Simulation summary

compound & symmetry & method & result \\
\hline
V$_3$WO$_4$(PO$_4$)$_4$ & #3 & r2SCAN+rVV10 & formation energy -2.5 eV/atom \\
Mn$_2$FeSi (110) surface & #216 & r²SCAN & adsorption energy of O by r2SCAN -1.384 eV \\